Computed values

r2SCAN predicts that In4Ni (Im-3m, cubic) has a d_NN(Ni–In) of 2.65 angstrom.
r2SCAN+U+rVV10 predicts that Mn2Tl3Cl7 (I4/mmm, tetragonal) has a d_NN(Mn–Cl) of 2.48 angstrom and a d_NN(Tl–Cl) of 3.12 angstrom.
r2SCAN gives Y4FeBi (C2/c) a d_NN(Y–Fe) of 2.88 angstrom and a d_NN(Y–Bi) of 3.25 angstrom.
r2SCAN predicts that Ga2CaSr2 (R-3m, rhombohedral) has a nearest-neighbour spacing d(Ga–Ga) of 2.51 angstrom, a d_NN(Sr–Ga) of 3.20 angstrom and a d_NN(Ca–Ga) of 3.58 angstrom.
r2SCAN gives Y4CaSe5 (R-3m, rhombohedral) a d_NN(Y–Se) of 2.84 angstrom and a d_NN(Ca–Se) of 2.93 angstrom.
r2SCAN+rVV10 predicts that NaAgSnBr4 (Imma) has a d_NN(Ag–Br) of 2.64 angstrom, a d_NN(Na–Br) of 2.90 angstrom and a d_NN(Sn–Br) of 2.95 angstrom.
r2SCAN gives RhIrAsO6 (P-31c) a d_NN(As–O) of 1.85 angstrom, a d_NN(Ir–O) of 1.98 angstrom and a d_NN(Rh–O) of 2.06 angstrom.
r2SCAN+U predicts that Ru2CuBa3O9 (C2/m, monoclinic) has a d_NN(Ru–O) of 1.88 angstrom, a d_NN(Cu–O) of 2.00 angstrom and a d_NN(Ba–O) of 2.75 angstrom.
r2SCAN predicts that Pt5Ni5Mo2 (C2/m, monoclinic) has a d_NN(Mo–Ni) of 2.56 angstrom, a d_NN(Ni–Pt) of 2.57 angstrom and a nearest-neighbour spacing d(Ni–Ni) of 2.59 angstrom.
r2SCAN+rVV10 predicts that PuAcN2I (P2_1/m, monoclinic) has a d_NN(Pu–N) of 2.14 angstrom, a d_NN(Ac–N) of 2.45 angstrom and a d_NN(Pu–I) of 3.43 angstrom.
r2SCAN+rVV10 gives KNaBr2 (R-3m) a d_NN(Na–Br) of 3.00 angstrom and a d_NN(K–Br) of 3.23 angstrom.
r2SCAN predicts that Cr2InRbO8 (C2/m, monoclinic) has a d_NN(Cr–O) of 1.60 angstrom, a d_NN(In–O) of 2.14 angstrom and a d_NN(Rb–O) of 2.93 angstrom.
r2SCAN predicts that SnYGe (Cmcm, orthorhombic) has a nearest-neighbour spacing d(Ge–Ge) of 2.61 angstrom, a nearest-neighbour spacing d(Sn–Sn) of 2.93 angstrom and a d_NN(Y–Ge) of 3.03 angstrom.
r2SCAN gives Sr7SiN6 (Pbcn, orthorhombic) a d_NN(Si–N) of 1.79 angstrom and a d_NN(Sr–N) of 2.51 angstrom.
r2SCAN gives YRhAl (Pnma) a d_NN(Rh–Al) of 2.59 angstrom and a d_NN(Y–Rh) of 2.73 angstrom.
r2SCAN predicts that Ga2Cu2MgLa (P-3m1, trigonal) has a d_NN(Cu–Ga) of 2.47 angstrom, a d_NN(Mg–Cu) of 2.76 angstrom and a d_NN(La–Ga) of 3.24 angstrom.